Computed values

* amorphous phase of In-Ga-Zn-O with 4:1:1 cation stoichiometry, H atom (neighbours In at 2.20 Å (which has 6 O); nearest O at 2.30 and 2.39 Å) with the most spin in its sphere at interstitial H (charge 0; as H on metal; nearest metals In at 2.2 Å, In at 2.6 Å, Ga at 2.6 Å, In at 2.7 Å and In at 3.0 Å): DFT-r2SCAN (remark: a learned potential made the glass; the structure isn't a minimum in HSE06; this form is never the stable one in HSE06) atomic s spin population ρs in the PAW sphere 0.294 electrons
* amorphous In-Ga-Zn oxide (In:Ga:Zn = 1:1:2), In atom (neighbours O at 2.04, 2.12, 2.13, 2.30, 2.36 and 2.38 Å; nearest metal Zn at 2.99 Å; 3.72 Å from the defect) at an O vacancy (charge +1; the missing O was bonded to 1 In and 3 Zn; nearest metals Zn at 1.9 Å, In at 1.9 Å, Zn at 2.3 Å, Zn at 2.5 Å and Zn at 3.5 Å): LAK on r²SCAN geometries (remark: a learned potential made the glass; this form is never the stable one in HSE06) atomic s spin population ρs in the PAW sphere 0.000 electrons, spin-up minus spin-down p occupancy of the atom's PAW sphere 0.000 electrons, atomic d spin population ρd within the PAW radius 0.001 electrons
* amorphous phase of In-Ga-Zn-O with 5:1:3 cation stoichiometry, O atom (neighbours Ga at 1.82 Å (which has 3 O), Zn at 2.01 Å (5 O), Zn at 2.02 Å (5 O), In at 2.40 Å (6 O); 2.68 Å from the defect) at an O vacancy (charge +1; the missing O was bonded to 2 In, 1 Ga and 1 Zn; nearest metals Ga at 1.8 Å, Zn at 2.0 Å, In at 2.5 Å, In at 3.0 Å and Ga at 3.5 Å): HSE06 on r²SCAN geometries (remark: a learned potential made the glass; this form is never the stable one in HSE06) atomic s spin population ρs in the PAW sphere 0.003 electrons, spin-up minus spin-down p occupancy of the atom's PAW sphere 0.053 electrons
* a-InGaZnO4 (cooling rate 270 K/ps), Ga atom (neighbours O at 1.82, 1.86, 1.86 and 1.86 Å; nearest metal Zn at 2.97 Å; 4.38 Å from the defect) at an O vacancy (charge +1; the missing O was bonded to 2 In and 1 Zn; nearest metals Zn at 1.9 Å, In at 2.2 Å, In at 2.5 Å, Zn at 2.8 Å and Zn at 3.1 Å): HSE06 on r²SCAN geometries (remark: a learned potential made the glass; this form is never the stable one in HSE06) atomic s spin population ρs in the PAW sphere 0.002 electrons, spin-up minus spin-down p occupancy of the atom's PAW sphere 0.002 electrons, atomic d spin population ρd within the PAW radius 0.001 electrons
* amorphous phase of In-Ga-Zn-O with 1:4:1 cation stoichiometry, Ga atom (neighbours O at 1.85, 1.87, 1.89, 2.00 and 2.17 Å; nearest metal Ga at 2.92 Å; 4.64 Å from the defect) at an O vacancy (charge +1; the missing O was bonded to 1 In, 2 Ga and 1 Zn; nearest metals Ga at 1.8 Å, In at 2.3 Å, Zn at 2.7 Å, Ga at 2.8 Å and Zn at 3.2 Å): DFT-r2SCAN (remark: a learned potential made the glass; this form is never the stable one in HSE06) atomic s spin population ρs in the PAW sphere 0.007 electrons, spin-up minus spin-down p occupancy of the atom's PAW sphere 0.005 electrons, atomic d spin population ρd within the PAW radius 0.001 electrons
* amorphous Ga-Zn mixed oxide with a molar Ga-to-Zn ratio of 5:1, Ga atom (neighbours O at 1.79, 1.83, 1.89 and 1.89 Å; nearest metal Ga at 3.00 Å; 4.53 Å from the defect) at an O vacancy holding one H (charge 0; as H on metal; the missing O was bonded to 2 Ga and 1 Zn; nearest metals Ga at 1.8 Å, Ga at 2.0 Å, Zn at 2.4 Å, Ga at 3.1 Å and Ga at 3.1 Å): HSE06 on r²SCAN geometries (remark: a learned potential made the glass; this form is never the stable one in HSE06) atomic s spin population ρs in the PAW sphere 0.003 electrons, spin-up minus spin-down p occupancy of the atom's PAW sphere 0.004 electrons, atomic d spin population ρd within the PAW radius 0.001 electrons
* amorphous In2O3, In atom (neighbours O at 2.09, 2.14, 2.15 and 2.23 Å; nearest metal In at 3.17 Å; 1.87 Å from the defect) with the most spin in its sphere at an O vacancy (charge +1; the missing O was bonded to 3 In; nearest metals In at 1.9 Å, In at 2.0 Å, In at 2.9 Å, In at 3.6 Å and In at 3.7 Å): DFT-r2SCAN (remark: a learned potential made the glass; it may ionize in a larger cell; this form is never the stable one in HSE06) atomic s spin population ρs in the PAW sphere 0.074 electrons, spin-up minus spin-down p occupancy of the atom's PAW sphere 0.048 electrons, atomic d spin population ρd within the PAW radius 0.006 electrons
* amorphous Ga-Zn mixed oxide with a molar Ga-to-Zn ratio of 1:1, O atom (neighbours Ga at 1.85 Å (which has 4 O), Ga at 1.86 Å (4 O), Ga at 1.88 Å (4 O); H at 2.22 Å; 2.22 Å from the defect) at interstitial H (charge 0; as H on metal; nearest metals Zn at 1.8 Å, Ga at 2.6 Å, Ga at 2.7 Å, Ga at 2.8 Å and Ga at 2.9 Å): DFT-r2SCAN (remark: a learned potential made the glass; this form is never the stable one in HSE06) atomic s spin population ρs in the PAW sphere 0.004 electrons, spin-up minus spin-down p occupancy of the atom's PAW sphere 0.057 electrons
* amorphous In-Zn mixed oxide with a molar In-to-Zn ratio of 1:3, Zn atom (neighbours O at 1.89, 1.90 and 1.95 Å; H at 1.74 Å; nearest metal Zn at 2.70 Å; 1.74 Å from the defect) at interstitial H (charge 0; as H on metal; nearest metals Zn at 1.7 Å, Zn at 1.9 Å, In at 2.1 Å, In at 2.7 Å and Zn at 3.1 Å): LAK on r²SCAN geometries (remark: a learned potential made the glass; the structure isn't a minimum in HSE06; this form is never the stable one in HSE06) atomic s spin population ρs in the PAW sphere -0.007 electrons, spin-up minus spin-down p occupancy of the atom's PAW sphere 0.014 electrons, atomic d spin population ρd within the PAW radius 0.046 electrons
* amorphous phase of In-Ga-Zn-O with 4:2:3 cation stoichiometry, Ga atom (neighbours O at 1.84, 1.85 and 1.85 Å; nearest metal Zn at 3.01 Å; 1.9 Å from the defect) with the most spin in its sphere at an O vacancy (charge +1; the missing O was bonded to 1 In, 1 Ga and 2 Zn; nearest metals Ga at 1.9 Å, Zn at 2.2 Å, Zn at 2.2 Å, In at 2.9 Å and Ga at 3.2 Å): HSE06 on r²SCAN geometries (remark: a learned potential made the glass; this form is never the stable one in HSE06) atomic s spin population ρs in the PAW sphere 0.069 electrons, spin-up minus spin-down p occupancy of the atom's PAW sphere 0.094 electrons, atomic d spin population ρd within the PAW radius 0.010 electrons
* amorphous In-Ga-Zn oxide (In:Ga:Zn = 2:1:3), O atom (neighbours Ga at 1.86 Å (which has 3 O), Zn at 1.97 Å (4 O), In at 2.15 Å (5 O); 2.86 Å from the defect) at an O vacancy (charge +1; the missing O was bonded to 1 Ga and 2 Zn; nearest metals Ga at 1.7 Å, Zn at 2.0 Å, Zn at 2.1 Å, Zn at 3.0 Å and Ga at 3.5 Å): DFT-r2SCAN (remark: a learned potential made the glass; this form is never the stable one in HSE06) atomic s spin population ρs in the PAW sphere 0.004 electrons, spin-up minus spin-down p occupancy of the atom's PAW sphere 0.050 electrons
* amorphous phase of In-Ga-Zn-O with 1:3:2 cation stoichiometry, Ga atom (neighbours O at 1.87, 1.88 and 1.89 Å; nearest metal Zn at 2.69 Å; 1.77 Å from the defect) with the most spin in its sphere at an O vacancy (charge +1; the missing O was bonded to 2 Ga and 2 Zn; nearest metals Zn at 1.4 Å, Ga at 1.8 Å, Zn at 2.3 Å, Ga at 2.3 Å and Ga at 3.4 Å): LAK on r²SCAN geometries (remark: a learned potential made the glass; this form is never the stable one in HSE06) atomic s spin population ρs in the PAW sphere 0.122 electrons, spin-up minus spin-down p occupancy of the atom's PAW sphere 0.114 electrons, atomic d spin population ρd within the PAW radius 0.006 electrons
* amorphous In-Zn mixed oxide with a molar In-to-Zn ratio of 5:1, Zn atom (neighbours O at 1.89, 1.90 and 2.12 Å; nearest metal In at 2.88 Å; 1.79 Å from the defect) at an O vacancy (charge +1; the missing O was bonded to 1 In and 2 Zn; nearest metals Zn at 1.8 Å, In at 2.0 Å, Zn at 2.3 Å, In at 3.1 Å and In at 3.6 Å): LAK on r²SCAN geometries (remark: a learned potential made the glass; it may ionize in a larger cell; this form is never the stable one in HSE06) atomic s spin population ρs in the PAW sphere 0.052 electrons, spin-up minus spin-down p occupancy of the atom's PAW sphere 0.057 electrons, atomic d spin population ρd within the PAW radius 0.006 electrons
* amorphous In-Ga-Zn oxide (In:Ga:Zn = 1:1:4), O atom (neighbours Ga at 1.85 Å (which has 4 O), Zn at 1.93 Å (3 O), Zn at 2.23 Å (4 O), In at 2.37 Å (5 O); 3.3 Å from the defect) at an O vacancy (charge +1; the missing O was bonded to 4 Zn; nearest metals Zn at 1.9 Å, Zn at 1.9 Å, Zn at 2.7 Å, Zn at 2.7 Å and Zn at 3.4 Å): HSE06 on r²SCAN geometries (remark: a learned potential made the glass; it may ionize in a larger cell; this form is never the stable one in HSE06) atomic s spin population ρs in the PAW sphere 0.004 electrons, spin-up minus spin-down p occupancy of the atom's PAW sphere 0.038 electrons
* amorphous phase of In-Ga-Zn-O with 2:1:2 cation stoichiometry, Ga atom (neighbours O at 1.84, 1.85 and 1.89 Å; nearest metal Zn at 3.09 Å; 1.8 Å from the defect) with the most spin in its sphere at an O vacancy (charge +1; the missing O was bonded to 2 In, 1 Ga and 1 Zn; nearest metals Ga at 1.8 Å, Zn at 1.9 Å, In at 2.7 Å, In at 2.7 Å and Zn at 3.3 Å): LAK on r²SCAN geometries (remark: a learned potential made the glass; this form is never the stable one in HSE06) atomic s spin population ρs in the PAW sphere 0.048 electrons, spin-up minus spin-down p occupancy of the atom's PAW sphere 0.062 electrons, atomic d spin population ρd within the PAW radius 0.011 electrons
* amorphous In-Zn mixed oxide with a molar In-to-Zn ratio of 1:5, O atom (neighbours Zn at 1.95 Å (which has 3 O), Zn at 2.00 Å (4 O), Zn at 2.02 Å (3 O), Zn at 2.06 Å (4 O); 2.53 Å from the defect) at an O vacancy (charge +1; the missing O was bonded to 1 In and 3 Zn; nearest metals Zn at 1.3 Å, Zn at 1.7 Å, Zn at 2.3 Å, In at 2.6 Å and Zn at 3.3 Å): LAK on r²SCAN geometries (remark: a learned potential made the glass; it may ionize in a larger cell; this form is never the stable one in HSE06) atomic s spin population ρs in the PAW sphere 0.008 electrons, spin-up minus spin-down p occupancy of the atom's PAW sphere 0.061 electrons
* amorphous Ga-Zn mixed oxide with a molar Ga-to-Zn ratio of 1:5, Zn atom (neighbours O at 1.96, 2.01 and 2.06 Å; nearest metal Zn at 2.77 Å; 3.25 Å from the defect) with the most spin in its sphere at an O vacancy holding one H (charge 0; as H on metal; the missing O was bonded to 4 Zn; nearest metals Zn at 1.8 Å, Zn at 1.8 Å, Zn at 2.2 Å, Zn at 2.7 Å and Zn at 3.3 Å): HSE06 on r²SCAN geometries (remark: a learned potential made the glass; it may ionize in a larger cell; this form is never the stable one in HSE06) atomic s spin population ρs in the PAW sphere 0.092 electrons, spin-up minus spin-down p occupancy of the atom's PAW sphere 0.062 electrons, atomic d spin population ρd within the PAW radius 0.004 electrons
* amorphous In-Ga mixed oxide with a molar In-to-Ga ratio of 1:1, O atom (neighbours Ga at 1.94 Å (which has 5 O), In at 2.10 Å (4 O), In at 2.24 Å (6 O), In at 2.27 Å (6 O); 3.38 Å from the defect) at an O vacancy (charge +1; the missing O was bonded to 1 In and 2 Ga; nearest metals Ga at 1.7 Å, In at 1.9 Å, Ga at 2.5 Å, Ga at 3.3 Å and In at 3.4 Å): LAK on r²SCAN geometries (remark: a learned potential made the glass; this form is never the stable one in HSE06) atomic s spin population ρs in the PAW sphere 0.003 electrons, spin-up minus spin-down p occupancy of the atom's PAW sphere 0.048 electrons
* amorphous In-Zn oxide (In:Zn = 1:1), In atom (neighbours O at 2.15, 2.19, 2.20, 2.21, 2.21 and 2.29 Å; nearest metal Zn at 2.98 Å; 5.6 Å from the defect) at an O vacancy (charge +1; the missing O was bonded to 2 In and 1 Zn; nearest metals In at 2.0 Å, Zn at 2.1 Å, In at 2.3 Å, In at 3.1 Å and Zn at 3.8 Å): HSE06 on r²SCAN geometries (remark: a learned potential made the glass; it may ionize in a larger cell; this form is never the stable one in HSE06) atomic s spin population ρs in the PAW sphere 0.002 electrons, spin-up minus spin-down p occupancy of the atom's PAW sphere 0.001 electrons, atomic d spin population ρd within the PAW radius 0.000 electrons
* amorphous phase of In-Ga-Zn-O with 2:1:1 cation stoichiometry, O atom (neighbours Ga at 1.86 Å (which has 4 O), Ga at 1.93 Å (5 O), In at 2.20 Å (4 O); 3.37 Å from the defect) at an O vacancy (charge +1; the missing O was bonded to 2 In and 1 Ga; nearest metals In at 2.0 Å, In at 2.1 Å, Ga at 2.8 Å, Zn at 3.7 Å and Ga at 3.8 Å): DFT-r2SCAN (remark: a learned potential made the glass; this form is never the stable one in HSE06) atomic s spin population ρs in the PAW sphere 0.005 electrons, spin-up minus spin-down p occupancy of the atom's PAW sphere 0.049 electrons
* amorphous phase of In-Ga-Zn-O with 2:3:1 cation stoichiometry, O atom (neighbours Ga at 1.83 Å (which has 4 O), Ga at 1.84 Å (3 O), Zn at 1.96 Å (4 O); 2.39 Å from the defect) at an O vacancy (charge +1; the missing O was bonded to 2 In and 1 Ga; nearest metals Ga at 1.6 Å, In at 2.5 Å, In at 2.6 Å, Zn at 2.9 Å and Ga at 2.9 Å): LAK on r²SCAN geometries (remark: a learned potential made the glass; this form is never the stable one in HSE06) atomic s spin population ρs in the PAW sphere 0.010 electrons, spin-up minus spin-down p occupancy of the atom's PAW sphere 0.047 electrons
* amorphous In-Zn mixed oxide with a molar In-to-Zn ratio of 1:2, H atom (neighbours Zn at 1.74 Å (which has 3 O), Zn at 1.85 Å (4 O), In at 2.04 Å (4 O); nearest O at 2.58 and 2.65 Å) at an O vacancy holding one H (charge 0; as H on metal; the missing O was bonded to 1 In and 2 Zn; nearest metals Zn at 1.8 Å, Zn at 2.0 Å, In at 2.1 Å, In at 3.2 Å and Zn at 3.3 Å): LAK on r²SCAN geometries (remark: a learned potential made the glass; it may ionize in a larger cell; this form is never the stable one in HSE06) atomic s spin population ρs in the PAW sphere 0.003 electrons
* amorphous In-Ga-Zn oxide (In:Ga:Zn = 1:2:1), Ga atom (neighbours O at 1.88, 1.91, 1.93, 1.99 and 1.99 Å; nearest metal In at 2.71 Å; 4.28 Å from the defect) at an O vacancy (charge +1; the missing O was bonded to 3 Ga; nearest metals Ga at 1.7 Å, Ga at 1.9 Å, Ga at 2.6 Å, Ga at 3.4 Å and Zn at 3.4 Å): HSE06 on r²SCAN geometries (remark: a learned potential made the glass; this form is never the stable one in HSE06) atomic s spin population ρs in the PAW sphere 0.001 electrons, spin-up minus spin-down p occupancy of the atom's PAW sphere 0.002 electrons, atomic d spin population ρd within the PAW radius 0.001 electrons
* amorphous In-Ga mixed oxide with a molar In-to-Ga ratio of 3:1, In atom (neighbours O at 2.04, 2.14, 2.22 and 2.23 Å; nearest metal Ga at 3.17 Å; 1.97 Å from the defect) with the most spin in its sphere at an O vacancy (charge +1; the missing O was bonded to 4 In; nearest metals In at 2.0 Å, In at 2.3 Å, In at 2.6 Å, In at 3.4 Å and In at 3.9 Å): DFT-r2SCAN (remark: a learned potential made the glass; it may ionize in a larger cell; this form is never the stable one in HSE06) atomic s spin population ρs in the PAW sphere 0.067 electrons, spin-up minus spin-down p occupancy of the atom's PAW sphere 0.059 electrons, atomic d spin population ρd within the PAW radius 0.009 electrons